Simulation summary

PET-OMat-S (machine-learned potential) run on monoclinic V10TiZr (C2/m, monoclinic) (remark: doubtful: the cell and its end members may not have kept one structure) finished: formation energy referenced to the Cmmm phases of TiV5 and ZrV5 = 4.950 meV atom⁻¹